First-principles data

PbMg2CdTeSSe2 [#1] was studied in DFT-HSE06 (remark: doubtful: it includes the strain energy of another functional's geometry), where its ΔH_mix relative to PbCd3TeSSe2 (Cm) and PbMg3TeSSe2 (Cm) equals 0.805 meV atom⁻¹.